crystal, space group, case, method, remark, result
H1 N1 Ti1, No. 216, -, DFT-PBEsol, doubtful: the cell's symmetry or starting geometry may have kept it from a lower structure, minimum optical phonon frequency ω_min at the Γ point (imaginary modes negative) -176.0 cm⁻¹
ZnHfO3, Pnma, -, DFT-PBEsol, -, "minimum optical phonon frequency ω_min at the Γ point (imaginary modes negative) -39.00 cm⁻¹; relative permittivity ε_r (electronic contribution, averaged over directions) 5.105; n_avg (long-wavelength limit, mean over directions) 2.259"
Se1 Te6 Zn7, No. 160, -, DFT-PBEsol, -, "minimum optical phonon frequency ω_min at the Γ point (imaginary modes negative) 23.76 cm⁻¹; mean phonon thermal conductivity κ_ph at a temperature of 300 K 10.94 W m-1 K-1; κ_lat ⊥ c at room temperature 11.13 W m-1 K-1; κ_ph ∥ c at room temperature 10.57 W m-1 K-1; κ_l,avg (300 K, no isotope scattering) 11.29 W m-1 K-1"
I2 Se2 Zr1, No. 12, -, HSE06+D3(BJ), -, minimum optical phonon frequency ω_min at the Γ point (imaginary modes negative) 49.31 cm⁻¹
Hf1 Mg1 Pt1 Zn1, No. 216, -, DFT-HSE06, -, minimum optical phonon frequency ω_min at the Γ point (imaginary modes negative) 92.18 cm⁻¹
Cu1 Gd1 O2, No. 194, "(0001) biaxial strain, ε = -2%", DFT-r2SCAN, -, minimum optical phonon frequency ω_min at the Γ point (imaginary modes negative) 29.27 cm⁻¹
Pt1 W1 Zr6, No. 139, -, PET-MAD-S 1.6 (machine-learned potential), -, minimum optical phonon frequency ω_min at the Γ point (imaginary modes negative) 88.91 cm⁻¹
S2 V3, No. 139, at p = 3 GPa, rVV10, -, minimum optical phonon frequency ω_min at the Γ point (imaginary modes negative) 88.58 cm⁻¹
O3 Re1 Zn1, No. 148, -, DFT-HSE06, -, minimum optical phonon frequency ω_min at the Γ point (imaginary modes negative) 163.9 cm⁻¹
H, No. 194, at p = 4 GPa, DFT (LDA), -, minimum optical phonon frequency ω_min at the Γ point (imaginary modes negative) -253.2 cm⁻¹
N, P63/mmc, -, rev-vdW-DF2, -, minimum optical phonon frequency ω_min at the Γ point (imaginary modes negative) -59.49 cm⁻¹
Be1 S4 Zn3, No. 38, -, DFT-PBEsol, -, "minimum optical phonon frequency ω_min at the Γ point (imaginary modes negative) 74.30 cm⁻¹; relative permittivity ε_r (electronic contribution, averaged over directions) 5.900; n_avg (long-wavelength limit, mean over directions) 2.429"
Ag2 Mg4 Pd1, No. 166, -, DFT-PBEsol, -, minimum optical phonon frequency ω_min at the Γ point (imaginary modes negative) 71.28 cm⁻¹; ρ_ph(300 K) in the ab plane 6.061 micro-ohm cm; phonon resistivity ρ_ph parallel to c at room temperature 8.949 micro-ohm cm; electron-phonon coupling strength λ 0.241; electron MFP at room temperature 18.43 nm
Al1 Si1 Y1 Zn2, No. 44, -, PET-OMat-S (machine-learned potential), -, minimum optical phonon frequency ω_min at the Γ point (imaginary modes negative) 93.68 cm⁻¹
Al2 Pt1 V1, No. 123, -, PET-MAD-S 1.6 (machine-learned potential), -, minimum optical phonon frequency ω_min at the Γ point (imaginary modes negative) 108.3 cm⁻¹
Au2 H1 P1 S4, No. 1, "(001) biaxial strain, ε = +1%", DFT-PBEsol, -, "minimum optical phonon frequency ω_min at the Γ point (imaginary modes negative) 47.29 cm⁻¹; relative permittivity ε_r (electronic contribution, averaged over directions) 6.207; n_avg (long-wavelength limit, mean over directions) 2.491"
Cd1 Mg1 Te4 Zn2, No. 38, -, PET-OMAD-S (machine-learned potential), -, minimum optical phonon frequency ω_min at the Γ point (imaginary modes negative) 12.59 cm⁻¹
gamma-FeSi2, -, "(001) biaxial strain, ε = +2.4%", DFT-PBEsol, -, minimum optical phonon frequency ω_min at the Γ point (imaginary modes negative) 287.4 cm⁻¹
As1 Au1 Ca2, No. 225, -, DFT-PBEsol, -, "minimum optical phonon frequency ω_min at the Γ point (imaginary modes negative) 58.61 cm⁻¹; mean phonon thermal conductivity κ_ph at a temperature of 300 K 1.332 W m-1 K-1; κ_l,avg (300 K, no isotope scattering) 1.336 W m-1 K-1"
Ge1 O8 Pb2 Si1, No. 12, lattice parameters set to Sn2GeSiO8 values, DFT-r2SCAN, "doubtful: a control may not isolate what it is meant to, or may not be quite as described", "minimum optical phonon frequency ω_min at the Γ point (imaginary modes negative) 69.95 cm⁻¹; relative permittivity ε_r (electronic contribution, averaged over directions) 4.848"
L12 Pt3Ag, No. 221, uniaxial strain ∥ [110]: +1%, DFT-r2SCAN, -, minimum optical phonon frequency ω_min at the Γ point (imaginary modes negative) 116.5 cm⁻¹
Mg2 N2 Ni1, No. 12, "(001) biaxial strain, ε = -1.5%", DFT-PBEsol, -, minimum optical phonon frequency ω_min at the Γ point (imaginary modes negative) 140.9 cm⁻¹
Co1 Ni1 Si2 Zr1, No. 119, uniaxial strain ∥ [001]: -1%, PET-OMat-S (machine-learned potential), -, minimum optical phonon frequency ω_min at the Γ point (imaginary modes negative) 138.0 cm⁻¹
N3 Ta1 V2, No. 123, lattice parameters set to TaNb2N3 values, MACE-MPA-0 (machine-learned potential), -, minimum optical phonon frequency ω_min at the Γ point (imaginary modes negative) -247.9 cm⁻¹